DFT results

With r2SCAN meta-GGA, we obtain for a Si vacancy near the interface of nitrided SiO2 on the polar faces of 4H-SiC (3.2 Å into the 4H-SiC from interface 1, the Si face, (0001), of 4H-SiC against nitrided SiO2) (remark: one site in one model; the defect moves or rebonds away from this site; a broken-symmetry spin state; the same calculation in HSE06 missed its lab check) a 0/-2 trap level above the valence band edge of 4H-SiC of 1.48 eV.